Sr2AlO3F (P4/nmm), at 600 K | r²SCAN | median phonon group velocity (heat-carrying modes, minimum-κ direction): 2.4 km s⁻¹ | median lifetime of the phonons responsible for heat conduction along the hardest heat-flow direction: 7.2 ps
rhombohedral RbCrSe2 (R3m), at a temperature of 300 K | r²SCAN | median group velocity of heat-carrying phonons along the direction of highest thermal conductivity: 1.6 km s⁻¹ | κ-weighted median phonon lifetime for transport along the most conductive direction: 7.7 ps